We ran MACE-MPA-0 (machine-learned potential) on zinc-blende manganese mononitride and found that its volume per atom is 9.9 Å3/atom.
We ran LDA on H₃OBr (space group R3m) (remark: doubtful: it relaxed to a cell whose proportions differ from the given one's by over 8%) and found that its volume per atom is 11.8 Å3/atom.
We ran MS0 on InAl₅P₄As₂ (space group P3m1) and found that its volume per atom is 22.2 Å3/atom.
We ran PBEsol on SiGe₉ (space group I4̄m2) and found that its volume per atom is 22.5 Å3/atom.
We ran LDA on SnNb₂GaSb₂ (space group P4̄m2) and found that its volume per atom is 19.5 Å3/atom.
We ran r²SCAN+D3(BJ) on Pd₄Al₃ (space group Immm) and found that its volume per atom is 14.4 Å3/atom.
We ran LDA on HfTi₃Si₂C₆ (space group P3m1) and found that its volume per atom is 12.2 Å3/atom.
When LaAgMgIn₄ (space group P4/mmm) is calculated with HSE12s, the volume per atom is 25.7 Å3/atom.
When Tl2Se3 (space group C2/c) is calculated with PBEsol, the volume per atom is 26.9 Å3/atom.
When BaCN₂ (barium cyanamide) (space group R3̄m) is calculated with LDA, the volume per atom is 19.4 Å3/atom.
When Y₆Sb₃TeSe₂ (space group C2/m) is calculated with MACE-MPA-0 (machine-learned potential), the volume per atom is 28.0 Å3/atom.
We ran AM05 on Sc₂Si₂S₇ (space group C2/m) and found that its volume per atom is 21.9 Å3/atom.